DFT results

Measurements on Ta3Si (PTi3 type, P42/n) find a density of 14.11 g/cm³. According to r²SCAN+rVV10, Cr3Si-type Ta₃Si has a mass per unit volume of 14.43 g cm⁻³, a formation energy with respect to competing phases of 177 meV/atom, a cohesive energy of 7.77 eV atom⁻¹ and a total density of states (TDOS) at E_F of 1.13 per eV per atom.